DFT results

With r²SCAN, we obtain for SiO2 (space group P3_121) (trigonal α-quartz lattice, (10-11)[-12-10] shear loading, other strains unconstrained) (remark: the indices depend on the axes' setting, which may be turned 180° about c from the usual one) a distance between the Si-O neighbours that the load stretches most (at 0% shear strain) of 1.617 Å, a distance between the Si-O neighbours that the load stretches most (at 1.4% shear strain) of 1.618 Å, a distance between the Si-O neighbours that the load stretches most (at 3.5% shear strain) of 1.620 Å, a distance between the Si-O neighbours that the load stretches most (at 7% shear strain) of 1.624 Å, a distance between the Si-O neighbours that the load stretches most (at 10.5% shear strain) of 1.630 Å and a distance between the Si-O neighbours that the load stretches most (at 14% shear strain) of 1.636 Å.